Q: What does PW91 give for ordered K0.5Na0.5H2N (space group #6)?
A: The mean electron effective mass is 0.44 m_e.

Task: estimate the r²SCAN result for InGa5N6 (space group #8) (lattice parameters set to InAl5N6 values).
Answer: mean electron effective mass 0.19 m_e